Simulation summary

We ran r²SCAN+rVV10 on Au on Mo's site in free-standing monolayer 2H-MoS2 (remark: a lower bound, as the guest's own compounds aren't counted; not checked against measurements) and found that its formation energy when neutral (Mo-rich, with Au from fcc Au) is 7.09 eV and its formation energy when neutral (S-rich, with Au from fcc Au) is 4.32 eV.

When Mn_Mo in free-standing monolayer 2H-MoTe2 is calculated with DFT-HSE06 (remark: a hybrid suits the metal reservoir poorly; a lower bound, as the guest's own compounds aren't counted; not checked against measurements), the formation energy when neutral (Mo-rich, with Mn from α-Mn) is 1.22 eV and the formation energy when neutral (Te-rich, with Mn from α-Mn) is 0.22 eV.

When Al_Se in free-standing monolayer 2H-WSe2 is calculated with rev-vdW-DF2 (remark: not checked against measurements), the formation energy when neutral (from fcc Al and solid Se) is 3.61 eV.

We ran r²SCAN+rVV10 on Os_W in free-standing monolayer 2H-WS2 (remark: not checked against measurements) and found that its formation energy when neutral (from hcp Os and bcc W) is 3.37 eV.

We ran rev-vdW-DF2 on Ta_Mo with adjacent adsorbed H in monolayer 2H-MoSe2 without substrate (remark: the same atoms are lower as another defect; a lower bound, as the guest's own compounds aren't counted; not checked against measurements) and found that its formation energy when neutral (Mo-rich, with Ta from bcc Ta and H from H2 gas) is 0.32 eV and its formation energy when neutral (Se-rich, with Ta from bcc Ta and H from H2 gas) is -1.53 eV.

When Nb substituting for Hf in free-standing monolayer 1T-HfSe2 is calculated with r²SCAN+rVV10 (remark: a lower bound, as the guest's own compounds aren't counted; not checked against measurements), the formation energy when neutral (Hf-rich, with Nb from bcc Nb) is 2.26 eV and the formation energy when neutral (Se-rich, with Nb from bcc Nb) is -2.14 eV.

When In on Sn's site beside a vacancy of S in free-standing monolayer 1T-SnS2 is calculated with r²SCAN+rVV10 (remark: not checked against measurements), the formation energy when neutral (from solid In, α-Sn and α-S) is 1.48 eV.

When NH on P's site in free-standing monolayer phosphorene is calculated with DFT-HSE06 (remark: not checked against measurements), the formation energy when neutral (from N2 gas, H2 gas and black P) is 1.05 eV and the formation energy when neutral (with P from the monolayer itself and the rest from the elements) is 1.06 eV.